Computed values

Compound & Space group & System & Method & Result \\
\hline
orthorhombic Al₄P₃As & Amm2 & -1.2% uniaxial strain along [010] & DFT (r2SCAN) & longest P–neighbour distance in the first coordination sphere 2.390 Å; avg. transverse strain ε_T 0.294 % \\
orthorhombic SiP₂ & Pbam & - & r2SCAN+D3(BJ) & longest P–neighbour distance in the first coordination sphere 2.328 Å \\
monoclinic Al₂GaP₃ & Cc & -1.5% biaxial strain in the (001) plane & DFT-PBEsol & longest P–neighbour distance in the first coordination sphere 2.363 Å; strain perpendicular to the (001) plane 0.823 % \\
orthorhombic InGa₃P₃Sb & Pmm2 & +2.4% uniaxial strain along [100] & DFT-PBE & longest P–neighbour distance in the first coordination sphere 2.586 Å; avg. transverse strain ε_T -0.514 % \\